Simulation summary

orthorhombic Hf2Al3 [Fdd2] by r2SCAN => worst-axis ρ_0λ 25.7 ×10⁻¹⁶ Ω m²